First-principles data

[r²SCAN+rVV10] wurtzite GaN alloyed with Zn and Sn at 12.5% and 12.5% of the cation sites, respectively, stress-free, Ga36Zn6Sn6N48 SQS supercell, one configuration: density = 6.268 g/cm3, effective polar optical phonon frequency in the plane normal to c = 520 1/cm, effective polar phonon frequency along the c axis = 493 1/cm
[transition-state theory on r²SCAN+rVV10] amorphous SiBCN with 8 at.% H (Si28B24N54C8H10 model), reaction B-N + HF → B-F + H-N of one molecule with one B-N bond, for a typical B–N bond of 1.51 Å, with 2 N and 1 C neighbors on the attacked B and 1 B and 2 Si on the leaving N, whose other bonds make angles of 124° and 140° with this bond (remark: not checked against measurements; the glass is a bond-switching model; the attacked bond doesn't fully break; no tunnelling or back reaction): lg A at 25 °C (prefactor A in s⁻¹, incl. ZPVE contribution) = 14.6, lg A at 400 °C (prefactor A in s⁻¹, incl. ZPVE contribution) = 13.7, lg A at 900 °C (prefactor A in s⁻¹, incl. ZPVE contribution) = 13.5
[transition-state theory on optB88-vdW//r²SCAN+rVV10 (no better than guessing on published processes)] Si(100)-(2×1) surface with two H per dimer (one on each atom) versus an amorphous SiO2 surface with 4.1 OH sites per nm², initial uptake of tricarbonyl(trimethylenemethane)ruthenium after the inhibitor trimethoxy(propyl)silane (100 Pa; a layer with a one-molecule gap in each cell wherever it stays), precursor pressure of 10 Pa (remark: r2SCAN+rVV10 missed its lab check on sticking probabilities; first steps on ideal surfaces, not a film's selectivity; one patch of a glass that a learned potential made; the reference surface relaxed to a lower form; the slab has a lower form; this approach missed its lab check on selectivity; uptake on H-terminated Si is rough): base-10 logarithm of the ratio of uptake rates on H-passivated Si versus SiO2 at 150 °C = -11.8
[harmonic transition-state theory on optB88-vdW//rev-vdW-DF2] reaction MoHCp(CO)3* + H* → MoH(CO)3* + CpH* on Mo(110) (remark: the same calculation in rev-vdW-DF2 missed its lab check on barriers; only an estimate, as no saddle converged; further bonds break past the saddle): log10 of the forward rate constant in s⁻¹ at 200 °C, per site at unit coverages = -23.1, log10 of the forward rate constant in s⁻¹ at 300 °C, per site at unit coverages = -16.6, log10 of the forward rate constant in s⁻¹ at 400 °C, per site at unit coverages = -12.1, common logarithm of the rate constant of the back reaction in s⁻¹ per site, at 300 °C and unit coverages = -12.0